Compound  System  Method  Remark  Energy to replace one rhodium atom with platinum using the elemental solids as reservoirs [eV]
Pt in place of one Rh atom 3.3 Å below the Si-terminated MnP-type RhSi(011) surface  axes b < a < c  BEEF-vdW on rescaled rev-vdW-DF2 geometries  the same calculation in rev-vdW-DF2 missed its lab check on pure metals  0.19